r2SCAN ΔSCF on r2SCAN+rVV10 geometries gives a surface O atom (bonded to H and Si, and to Al of the adsorbate; donating an H bond to N; 0.1 Å below the adsorbate-free surface's top heavy atom) beside intact adsorbed AlMe2(OiPr) on β-Si3N4(0001) surface with 6.0 OH and 6.0 NH groups per nm² (surface concentration Γ = 0.67 nm⁻²) (remark: its lab check passed, but had no case like this; the surface is metastable, as it has a lower form) an EB(O 1s) (adsorbate-free surface E_vac = 0, calibrated to one experimental line) of 538.35 eV.
r2SCAN ΔSCF on r2SCAN+rVV10 geometries predicts that an O atom (bonded to C and Si; one of 2 alike) of intact adsorbed SiPh(OMe)3 on SiO2 (amorphous, dried, strained and exposed Si, free OH: 1.4/nm²) (surface concentration Γ = 0.69 nm⁻²) (remark: its lab check passed, but had no case like this; one small patch, and a learned potential made the glass; the surface is metastable, as it has a lower form; at best metastable, as a reacted form is lower) has an EB(O 1s) (adsorbate-free surface E_vac = 0, calibrated to one experimental line) of 538.81 eV, a binding energy offset of the oxygen 1s photoemission peak from the substrate's own peak of 0.65 eV, an initial-state O 1s chemical shift referenced to the substrate signal of 0.56 eV and a final-state contribution to the O 1s core-level shift relative to the substrate peak of 0.09 eV.